First-principles data

Calculations on BaCaWO3F4 (Cc) with DFT-PBEsol yield a calculated band gap of 3.49 eV.